[r2SCAN+SOC] intermetallic Ba2SrCaCu (P4/mmm): ΔHf = 0.03 eV atom⁻¹
[r²SCAN] PbSiO4 (I-4): ΔHf = -1.80 eV atom⁻¹
[BEEF-vdW] WSiC2 (P63mc): ΔHf = 0.28 eV atom⁻¹
[RPA@r2SCAN] KGeAs (R3m): ΔHf = -0.37 eV atom⁻¹
[LDA] Mg2ScTi3C2Sn2 (Fmmm) (remark: doubtful: it includes the strain energy of another functional's geometry): ΔHf = -0.46 eV atom⁻¹
[PBEsol] ordered PbGe0.5Si3.5 (Imm2): ΔHf = 0.24 eV atom⁻¹
[MACE-MPA-0+D3(BJ) (machine-learned potential)] cesium thallium indium oxide (Cs3Tl2InO6) (C2/m): ΔHf = -1.32 eV atom⁻¹
[r²SCAN] intermetallic RuCu2Al2 (P3m1): ΔHf = -0.19 eV atom⁻¹
[HSE06] CuTiSn (P63mc) (remark: doubtful: it includes the strain energy of another functional's geometry): ΔHf = -0.26 eV atom⁻¹
[OFR2] InB3Sb4 (Cm): ΔHf = 0.37 eV atom⁻¹
[SCAN] intermetallic ScAu4Al (F-43m) (remark: doubtful: it includes the strain energy of another functional's geometry): ΔHf = -0.33 eV atom⁻¹
[PBEsol] cesium potassium silver antimonide (CsKAgSb) (P21/m): ΔHf = -0.38 eV atom⁻¹
[LAK] francium cesium gold fluoride (Fr2CsAuF6) (Fm-3m) (remark: doubtful: it includes the strain energy of another functional's geometry): ΔHf = -2.26 eV atom⁻¹
[SevenNet-l3i5 (machine-learned potential)] Sc3HfSn2C2 (P3m1): ΔHf = -0.72 eV atom⁻¹
[r2SCAN+rVV10] intermetallic HfTiMnRu (P4mm): ΔHf = -0.46 eV atom⁻¹
[r²SCAN] magnesium zirconium titanium oxide (MgZrTiO5) (Cmc21): ΔHf = -3.37 eV atom⁻¹
[HSE06] Ba2Zn2AsSbF2 (P4mm): ΔHf = -1.99 eV atom⁻¹
[optB88-vdW] titanium zirconium vanadium selenide (TiZrVSe6) (R3) (remark: doubtful: it includes the strain energy of another functional's geometry): ΔHf = -1.10 eV atom⁻¹
[PBEsol] tungsten gallium carbide (W2GaC) (R3m): ΔHf = 0.02 eV atom⁻¹
[r2SCAN+D3(BJ)-ATM] ordered LiIn0.5Ga0.5Se2 (I-4): ΔHf = -1.05 eV atom⁻¹
[optB88-vdW] YZrSn (P4/nmm): ΔHf = -0.58 eV atom⁻¹
[r²SCAN] scandium indium tungsten oxide (ScInWO6) (P-31c): ΔHf = -2.61 eV atom⁻¹
[r²SCAN] AlYGaSn (Pmmm): ΔHf = -0.45 eV atom⁻¹
[PBEsol] ordered Cd0.5Mg0.5S0.75Se0.25 (R3m): ΔHf = -0.98 eV atom⁻¹
[LDA] KSeO2H (P21/m) (remark: doubtful: it includes the strain energy of another functional's geometry): ΔHf = -1.11 eV atom⁻¹
[WC] strontium indium lead chloride (SrIn2PbCl6) (R3) (remark: doubtful: it includes the strain energy of another functional's geometry): ΔHf = -1.39 eV atom⁻¹
[BEEF-vdW] PdAg4Sn (C2/m): ΔHf = -0.08 eV atom⁻¹
[r2SCAN+SOC] rubidium lanthanum gold bromide (RbLaAu2Br6) (R3) (remark: doubtful: it includes the strain energy of another functional's geometry): ΔHf = -1.30 eV atom⁻¹
[AM05] ordered WTaSi3.5Ge0.5 (I4mm): ΔHf = -0.49 eV atom⁻¹
[LDA] calcium magnesium sulfide (CaMgS2) (R-3m): ΔHf = -1.95 eV atom⁻¹
[PET-MAD-S 1.6 (machine-learned potential)] CsZnSb (P-6m2): ΔHf = -0.53 eV atom⁻¹
[WC] Ga2Te2Se (I41md): ΔHf = -0.31 eV atom⁻¹